First-principles data

With r²SCAN+D3(BJ), we obtain for CuCl4 in C2/m a mean distance from Cu to its 4 nearest neighbours of 2.248 Å.

Calculations on Cu2USr2S5 in C2/m with PBEsol yield a mean distance from Cu to its 4 nearest neighbours of 2.299 Å.

With r2SCAN, we obtain for AgCuCeK2S4 in Cm a mean distance from Cu to its 4 nearest neighbours of 2.473 Å and a mean distance from Ag to its 4 nearest neighbours of 2.552 Å.